Formula & Case & Theory & Nearest-neighbour Si_ads–Ti_surf distance [angstrom] & Shortest bond from adsorbate Si to surface Si [angstrom] & Nearest-neighbour I_ads–Si_surf distance [angstrom] & Intramolecular Si–H bond length of the adsorbed species [angstrom] & Intramolecular Si–I bond length of the adsorbed species [angstrom] \\
\hline
SiH2I adsorbed on Si-terminated C54-TiSi2(111) precovered with 1.7 C6H6 per nm² & 1.82 nm² cell & rev-vdW-DF2 & 2.59 & 2.74 & 3.07 & 1.51 & 2.68 \\